DFT results

Crystal & Symmetry & Case & Method & Remark & Result & observed \\
\hline
Ga3AlN4 (gallium aluminum nitride) & Cmc2_1, orthorhombic & (110) facet & r²SCAN+rVV10 & - & surface energy 2.23 J/m2 & - \\
BGe11Mn11O36Sc & P1, triclinic & - & r²SCANh & - & theoretical energy gap 2.34 eV & - \\
BeGaSiN3 & P21 & - & the study of doping limits (r²SCAN, against HSE06's band edges) & - & p-type doping limit relative to the valence band maximum 1.99 eV; n-type pinning energy below the CBM 2.25 eV & - \\
CuReO4 & Cmcm & - & HSE06 & - & theoretical energy gap 1.80 eV & - \\
CsNdTe2 (cesium neodymium telluride) & R-3m, rhombohedral & - & HSE06 & 4f levels left out & theoretical lowest direct bandgap 2.70 eV; theoretical Eg^SOC 1.66 eV & - \\
AlCuSTe & Cc, monoclinic & - & r²SCAN & - & formation enthalpy -0.65 eV/atom & - \\
CaCoN (calcium cobalt nitride) & P4_2/mmc, tetragonal & - & r²SCAN & - & net magnetic moment μ 0.00 μ_B/atom & - \\
BiCdO6Sb & P312, trigonal & - & HSE06 & - & theoretical lowest direct bandgap 2.50 eV & - \\
GaRh3O6 (gallium rhodium oxide) & R-3, rhombohedral & - & r²SCAN & - & V/N 10.4 Å³/atom & - \\
FeHO5S & P-1, triclinic & - & r²SCAN+U+rVV10 & - & V/N 10.5 Å³/atom & - \\
Ru2B & P-3m1 & (01-11) surface & r²SCAN & - & surface energy 1.62 J/m2 & - \\
EuHf3N5 (europium hafnium nitride) & Cmcm, orthorhombic & - & r²SCAN & - & volumetric mass density 10.92 g/cm^3; energy relative to the most stable decomposition products 23 meV per atom; cohesive energy per atom 6.79 eV/atom; density of states at the Fermi energy 0.27 per eV per atom & - \\
La5Te4 (lanthanum telluride) & I4/m, tetragonal & - & r²SCAN & - & volumetric mass density 6.06 g/cm^3; energy relative to the most stable decomposition products 87 meV per atom; cohesive energy per atom 4.74 eV/atom; density of states at the Fermi energy 0.82 per eV per atom & - \\
RhRuScTe2Zr & R3m, rhombohedral & - & r²SCAN & - & shear modulus μ 59 GPa; elastic modulus (E) 155 GPa & - \\
Ba4Sc2Hf2O11 & Ima2 & - & r²SCAN & - & bulk modulus B0 131 GPa & - \\
Gd12V11O36 (gadolinium vanadium oxide) & P-1, triclinic & - & r²SCAN & - & net magnetic moment μ 1.10 μ_B/atom & - \\
(100) As6BeSi3Zn2 surface & C2, monoclinic & - & r²SCAN & - & surface energy 0.87 J/m2 & - \\
CKN & Pmmn, orthorhombic & - & HSE06 & - & theoretical lowest direct bandgap 7.14 eV & - \\
La3Ta3N8 (lanthanum tantalum nitride) & P2_1/c, monoclinic & - & r²SCAN & - & formation enthalpy -1.59 eV/atom & - \\
HN2O2PRa2 & Pnma, orthorhombic & - & G0W0 from r²SCAN & - & theoretical electronic energy gap Eg in the G0W0 approximation 5.10 eV & - \\
Mg-Pd-Au compound MgPdAu6 & Fmmm, orthorhombic & - & r²SCAN & - & formation enthalpy -0.25 eV/atom & - \\
NaSi6N4 & Cc & - & a learned potential, harmonic, on a structure that the potential relaxed and DFT didn't & - & minimum optical mode frequency at Γ from a machine-learning force field (MLFF, imaginary modes negative) 71 1/cm; maximum phonon frequency at Γ from a machine-learned interatomic potential (no NAC) 1264 1/cm; MLIP-predicted frequency of the softest cell-doubling mode (negative for an unstable mode) 34 1/cm; frequency of the most unstable phonon mode with a machine-learned interatomic potential (negative, or 0 if all modes are stable) 0 1/cm; MLIP maximum phonon frequency 1266 1/cm; average phonon frequency from a machine-learning interatomic potential 494 1/cm & - \\
1T-S2Ti & - & - & HSE06 & - & theoretical energy gap 0.48 eV & band gap 0.2 eV (approximate, degenerate semiconductor) \\
Cu2GeHgS3Se & Cm, monoclinic & - & r²SCAN & - & shear modulus μ 28 GPa; elastic modulus (E) 74 GPa & - \\
MgBeTe2 & I-42d & Sb on Te's site & r²SCAN+rVV10, against HSE06's band edges & - & donor ionization energy ΔED from the conduction band edge 2.53 eV; acceptor charge transition level referenced to the VBM 0.97 eV; deepest defect level measured from the nearest band edge 0.97 eV; photon energy at the acceptor emission maximum 1.57 eV; classical carrier capture barrier ΔEb 1.99 eV & - \\
Ni(HCO2)2·2H2O & P21/c & neutral O vacancy, O-rich & r²SCAN+U & - & formation energy E_f 3.78 eV & - \\
NaCrF6 (sodium chromium fluoride) & P-1, triclinic & - & r²SCAN+U+rVV10 & - & shear modulus μ 11 GPa; elastic modulus (E) 28 GPa & - \\
NaCmGe38Se8S32 & P-1 & - & r²SCAN & the magnetic order is undecided & max. atomic moment 6.66 μB; μ_0M_s 0.05 T; energy of the lowest non-ferromagnetic order relative to the ferromagnetic state 0.0 meV per magnetic atom & - \\
(001) Be3HN2O3Re surface & Pm, monoclinic & - & r²SCAN+rVV10 & - & surface energy 0.82 J/m2 & - \\
αII-O5PV & - & - & r²SCAN+rVV10 & - & net magnetic moment μ 0.00 μ_B/atom & - \\
α-Cs2MoO4 & - & - & r²SCAN+U+rVV10 & - & theoretical lowest direct bandgap 5.09 eV & - \\
TiTaN2 (titanium tantalum nitride) & P4/mmm, tetragonal & - & r²SCAN & - & bulk modulus B0 327 GPa & - \\